Within GW (G0W0@LDA), parascandolaite (potassium trifluoromagnesate) (+2% biaxial strain in the (001) plane) is found to have a calculated lowest direct bandgap of 11.75 eV.
cubic tripotassium bismuthide (Fm3̄m) was studied in DFT-LDA (remark: doubtful: the gap is so narrow that the bands may be crossed or inverted), where its calculated lowest direct bandgap equals 0.109 eV.